Computed values

Calculations on substitutional lithium on the cadmium site (Li$_\text{Cd}$) in ordered Mg$_{0.75}$Cd$_{0.25}$Te (P$\bar{4}$3m, cubic) (ordered alloy) with HSE06 yield a shortest Li–Te bond length, q = +1 of 2.61 Å and an off-center displacement of Li (charge state +1) of 0.53 Å.